Task: estimate the DFT (r2SCAN) result for Ti$_3$N [#74].
Answer: D$_{calc}$ 4.72 g cm⁻³, cohesive energy 5.73 eV/atom and total density of states (TDOS) at E$_F$ 0.73 per eV per atom

Task: estimate the r2SCAN+rVV10 result for AgBi$_2$F$_{12}$ [#2].
Answer: D$_{calc}$ 5.86 g cm⁻³, decomposition energy (negative if stable) -12 meV per atom and cohesive energy 3.13 eV/atom

Task: estimate the r2SCAN+U result for RbMnF$_4$ [#55].
Answer: D$_{calc}$ 3.86 g cm⁻³ and decomposition energy (negative if stable) 12 meV per atom

Q: What does r2SCAN+rVV10 give for Cu$_2$HgSiS$_4$ [#31]?
A: The D$_{calc}$ is 5.30 g cm⁻³, the decomposition energy (negative if stable) is -5 meV per atom and the cohesive energy is 3.76 eV/atom.
Experimentally, it has a density of 5.2271 g/cm³ (orthorhombic, X-ray density).

Task: estimate the r2SCAN+rVV10 result for ThMnSbN [P4/nmm].
Answer: D$_{calc}$ 8.37 g cm⁻³, decomposition energy (negative if stable) -101 meV per atom and cohesive energy 5.63 eV/atom

Q: What does r2SCAN+rVV10 give for Zn$_2$GaAsTe$_2$ [#31]?
A: The D$_{calc}$ is 5.63 g cm⁻³, the decomposition energy (negative if stable) is 31 meV per atom and the cohesive energy is 2.88 eV/atom.

Q: What does DFT-PBE give for BaCuScTe$_3$ [#63]?
A: The D$_{calc}$ is 5.85 g cm⁻³, the decomposition energy (negative if stable) is -24 meV per atom and the cohesive energy is 3.96 eV/atom.

Q: What does DFT (r2SCAN) give for Mn$_2$CoSb [#44]?
A: The D$_{calc}$ is 7.96 g cm⁻³, the cohesive energy is 3.43 eV/atom and the total density of states (TDOS) at E$_F$ is 0.57 per eV per atom.

Q: What does r2SCAN+U give for LiPdMoF$_6$ [#102]?
A: The D$_{calc}$ is 4.70 g cm⁻³ and the decomposition energy (negative if stable) is 78 meV per atom.

Q: What does DFT-PBE give for Li$_{10}$Si$_2$As [#166]?
A: The D$_{calc}$ is 1.75 g cm⁻³, the decomposition energy (negative if stable) is 17 meV per atom, the cohesive energy is 2.54 eV/atom and the total density of states (TDOS) at E$_F$ is 0.16 per eV per atom.

Q: What does DFT (r2SCAN) give for Be2VN3 [Cc]?
A: The D$_{calc}$ is 3.54 g cm⁻³ and the cohesive energy is 5.51 eV/atom.

Q: What does DFT-PBE give for Zr2Cu8Be9 [R-3m]?
A: The D$_{calc}$ is 6.07 g cm⁻³, the decomposition energy (negative if stable) is -6 meV per atom, the cohesive energy is 4.09 eV/atom and the total density of states (TDOS) at E$_F$ is 0.32 per eV per atom.